Simulation summary

HSE06 run on Ra3Nb4O13 in C2/c finished: computed E_g^dir = 5.55 eV
the study of adsorption in HSE06 (starting from r²SCAN's structures) run on rhombohedral Sr3Co2O6 in No. 167, (11-23)-oriented surface finished: E_ads(H) from HSE06 = -2.25 eV